Simulation summary

crystal  symmetry  case  method  remark  result
CdMnSi  P4/nmm  -  DFT-HSE06  -  magnetization M 0.00 μB per atom
SrPtTeO6  P312  -  DFT (LDA)  doubtful  effective mass of electrons 2.54 m0
Ga4Al2P3As3  Pm  +3.6% uniaxial strain along [100], other dimensions held  GFN1-xTB (tight binding)  -  strain energy 9.820 meV atom⁻¹; applied uniaxial stress (σ > 0 for tension) 3.766 GPa
PtAl4Si  P4/mmm  -  BEEF-vdW  -  E_form -0.41 eV/atom
CoRuCu16  C2/m  -  DFT-HSE06  -  calculated energy gap 0.00 eV
MnNi6Ga  P4/mmm  -  DFT-PBEsol  without LO-TO splitting  highest phonon wavenumber at q = 0 (without LO–TO splitting) 296 1/cm
Sc3Zn4  I4/mmm  -  HSE03  -  density of states within about 0.2 eV of the Fermi energy 0.594 states/eV per atom
GaSc2N3  Amm2  -  optB88-vdW  -  calculated lowest direct band-gap energy E_dir 1.078 eV